Calculated properties

At the revPBE level, WAl2 in Fm-3m shows a cell volume per atom of 19.3 Å³ per atom.